DFT results

Cu3ZnPd2 in P-3m1 / PET-MAD-S 1.6 (machine-learned potential) (remark: doubtful: the cell and its end members may not have kept one structure) / mixing enthalpy with respect to Pm-3m CuZn and Pm-3m CuPd: -48.57 meV/atom